Computed values

Within r2SCANh, B₂HgSe₂ [P3̄m1, no. 164] is found to have a formation energy from the elements of -0.17 eV/atom.